According to r²SCAN, missing O atom with F added, near the boundary of amorphous ZrO2 on amorphous Al2O3 (distance from interface 1 into the amorphous Al2O3: 0.1 Å) (remark: one site in one model; not checked against measurements) has an E_B, positive when bound, relative to interstitial F 5.5 Å deep in amorphous Al2O3, E_F = E_CBM of amorphous ZrO2 of 0.63 eV.